Simulation summary

Mg4CdS5 (I-4m2), Li on Cd's site
functional: r²SCAN with HSE06 band edges
zero-phonon line for electron capture in charge state 0: 2.71 eV
relaxation energy E_rel (electron capture, initial charge 0): 0.80 eV
average phonon energy ⟨ħω⟩ for electron trapping at a defect of charge 0: 30 meV
lower limit on the Huang–Rhys factor for electron capture by a center of charge 0: 26.7
classical barrier for electron capture by multiphonon emission at a center of charge 0: 1.15 eV
luminescence peak if a centre of charge 0 captures an electron radiatively: 1.91 eV

K2ZrB2O6 (R-3m), Al_Zr
functional: r²SCAN with HSE06 band edges
remark: further charges may be stable
zero-phonon line for electron capture in charge state 0: 3.83 eV
relaxation energy E_rel (electron capture, initial charge 0): 1.27 eV
average phonon energy ⟨ħω⟩ for electron trapping at a defect of charge 0: 92 meV
lower limit on the Huang–Rhys factor for electron capture by a center of charge 0: 13.9
classical barrier for electron capture by multiphonon emission at a center of charge 0: 1.28 eV
luminescence peak if a centre of charge 0 captures an electron radiatively: 2.55 eV